First-principles data

ZrHf2S3Se3 [#157] was studied in rev-vdW-DF2, where its electron band mass equals 0.55 mₑ.

Within PBEsol, ZrCu2Rb2S4 [#12] is found to have a lowest zone-center optical phonon frequency (negative if imaginary) of 66.28 cm^-1.

Within PBEsol, iridium on the cobalt site in CoTi4 [#87] (sublattice concentration 1/5) is found to have an energy of substitution of -1.3 eV.

Within vdW-DF2, bismuth on the zinc site in zinc silicate phase II (sublattice concentration 1/8) (remark: doubtful: it includes the strain energy of another functional's geometry) is found to have an energy of substitution of 3.7 eV.

Within LDA, an atomically thin sheet of MoSTe [#59] (1 ML) is found to have a conduction band minimum below the vacuum level of 4.2 eV.

Within PBEsol, the (110) surface of MnPd2In [Fm-3m] (4.5 Å film) is found to have a work function Φ of 4.5 eV.

Within PBEsol, the (100) surface of KMnTe2 [I-4m2] (4.3 Å film) is found to have a mean NN distance of 2.728 angstrom, a distance between the top and bottom atomic planes of the slab of 5.040 angstrom and a minimum interatomic distance of 2.438 angstrom.

Within LDA, the (100) AlInAsSb surface [#59] (t_film = 12.5 Å) is found to have a work function Φ of 4.3 eV.

An atomically thin sheet of Hf4S5SeTe2 [#6] (2 layers thick) was studied in r2SCAN+D3(BJ) (remark: doubtful), where its conduction band minimum below the vacuum level equals 4.9 eV.

Within r2SCAN+rVV10, B substituting for C in TiMnGaC [P-6m2] (1 in 8) is found to have an electronic density of states near the Fermi level (within about 0.4 eV) of 0.536 states/eV per atom, a spin polarization P close to the Fermi level of 3.45 %, a total spin moment per cell of 16.3 μB and a largest local magnetic moment (spin contribution) of 2.285 μB.

Al5AgSe8 [#111] was studied in evGW0@r2SCAN, where its computed band gap equals 2.7 eV.

the (110) Al2Ag5 surface [#139] (t_film = 4.3 Å) was studied in PBEsol, where its surface energy γ equals 1.1 J m⁻².

Within PBEsol, the (100) surface of Rh5Ge3 [Pbam] (10.8 Å film) is found to have an electronic density of states near the Fermi level (within about 0.2 eV) of 0.684 states/eV per atom.

Within PBEsol, Co4W3VGe4 [#6] is found to have an electronic density of states near the Fermi level (within about 0.4 eV) of 0.773 states/eV per atom and an alloy formation enthalpy from the Pnma parent compounds VCoGe and WCoGe of -6.334 meV atom⁻¹.

Within MS0, the (100) NiRhNb surface [#38] (t_film = 17.3 Å) (remark: doubtful: it includes the strain energy of another functional's geometry) is found to have a surface energy γ of 2.5 J m⁻².

Within PET-OMat-S (machine-learned potential), neutral nickel on the zinc site (site 3 of 3) in Zn3AuNi4 [#51] (supercell size: 32 atoms, reference: pure elements) is found to have a ΔEf of 0.7 eV.

Zirconium on the titanium site (6-fold site) in Ni4Ti3Si4 [#12] (sublattice concentration 1/9) was studied in r2SCAN, where its energy of substitution equals -0.7 eV.

A neutral iridium monovacancy in CoIr [#141] (36 atoms per supercell) was studied in PBEsol, where its electronic density of states near the Fermi level (within about 0.4 eV) equals 1.320 states/eV per atom, its spin polarization P close to the Fermi level equals -15.25 % and its largest local magnetic moment (spin contribution) equals 1.144 μB.

Within r2SCAN+D3(BJ)-ATM, the (100) ZrCa2O4 surface [#55] (t_film = 5.7 Å) is found to have a conduction band minimum below the vacuum level of 2.9 eV.

A neutral Fe vacancy (next to 4 Fe and 4 Ti) in TiFe2Ir [F-43m] (32-atom cell, from the pure elements) was studied in PET-OMat-S (machine-learned potential), where its ΔEf equals 1.3 eV.

Within PBEsol, a (110) film of HfTi2Se (about 10 Å thick (on the ordered crystal's own axes), with Mn for the outermost Ti) is found to have a mean NN distance of 2.546 angstrom, a vertical height h between the lowest and highest atoms of 8.506 angstrom and a dNN between a substituted site and the rest of the film of 2.390 angstrom.

Within vdW-DF2, AuAg5La2Ca [#38] is found to have an electronic density of states near the Fermi level (within about 0.4 eV) of 0.692 states/eV per atom.

S substituting for Se in CsCuZnSe2 [Cmme] (12.5% S) was studied in DD-PBE0+SOC, where its computed largest eigenvalue gap in the neighborhood of the Fermi level equals 3.352 eV and its computed highest occupied to lowest unoccupied eigenvalue gap equals 3.352 eV.

Bi substituting for Sn in Ca2SnTe3 [Immm] (11.1% Bi) was studied in PBEsol, where its unit-cell parameter a equals 4.456 angstrom, its length of lattice vector c equals 13.42 angstrom and its relative variation of the volume per atom equals 0.254 %.